DFT results

[DFT (r2SCAN)] orthorhombic NaAuS2 (No. 38): calculated band-gap energy = 0.44 eV
[G0W0 with spin-orbit coupling] LiScSe2 (Fd-3m): calculated band-gap energy = 2.37 eV
[r²SCAN+rVV10] triclinic Ca7F12 (No. 2): calculated band-gap energy = 0.77 eV
[an optimally tuned hybrid with spin-orbit coupling] orthorhombic LiBiO2 (No. 72): calculated band-gap energy = 3.70 eV
[hybrid DFT (HSE06)] KLi3Bi2 (P63/mmc): calculated band-gap energy = 0.00 eV
[DFT (r2SCAN)] tetragonal BaZn4 (No. 139): calculated band-gap energy = 0.00 eV
[HSE06+D3] monoclinic SnS2 (No. 7): calculated band-gap energy = 1.46 eV [experiment: SnS2 (CdI2 type, berndtite, P-3m1): band gap 2.2 eV]
[hybrid DFT (HSE06)] trigonal K3Pb3Sn2SiH3 (No. 157): calculated band-gap energy = 0.43 eV
[hybrid DFT (HSE06)] monoclinic TlC2O2 (No. 12): calculated band-gap energy = 2.83 eV
[r²SCAN+rVV10] K2ZrP2 (Ibam): calculated band-gap energy = 1.08 eV
[DFT (r2SCAN)] trigonal CaMnZnAs2 (No. 156): calculated band-gap energy = 0.76 eV
[hybrid DFT (HSE06)] monoclinic Tl2CdThSe4 (No. 10): calculated band-gap energy = 1.58 eV
[evGW0] rhombohedral ordered Ba0.5Sr0.5TiO3 (No. 160): calculated band-gap energy = 4.42 eV [experiment: Ba0.5Sr0.5TiO3 (alloy, Pm-3m): optical gap 3.2 eV (film, spin-coated at 8000 rpm on Si, annealed at 850 C, Tauc plot from reflectance)]
[HSE06 with spin-orbit coupling] monoclinic HfSeS2 (No. 6): calculated band-gap energy = 1.06 eV
[hybrid DFT (HSE06)] trigonal AlSnSbO6 (No. 149): calculated band-gap energy = 3.53 eV
[PBE0] orthorhombic Li3CrF6 (No. 33): calculated band-gap energy = 6.91 eV
[hybrid DFT (HSE06)] tetragonal Cs3HgBr5 (No. 140): calculated band-gap energy = 3.55 eV
[hybrid DFT (HSE06)] monoclinic LiZnSiPN4 (No. 7): calculated band-gap energy = 5.76 eV
[hybrid DFT (HSE06)] tetragonal ZnNi(CN)4 (No. 131): calculated band-gap energy = 5.41 eV
[hybrid DFT (HSE06)] monoclinic K2PbGeI6 (No. 7): calculated band-gap energy = 2.52 eV
[hybrid DFT (HSE06)] orthorhombic LaBiO2Se (No. 63): calculated band-gap energy = 2.72 eV
[vdW-DF-cx] trigonal Ge2As2Se3S2 (No. 164): calculated band-gap energy = 0.57 eV
[vdW-DF3-opt2] trigonal NbTeSe (No. 156): calculated band-gap energy = 0.00 eV
[DD-RSH-CAM with spin-orbit coupling] orthorhombic Cs2TeSe2 (No. 36): calculated band-gap energy = 2.06 eV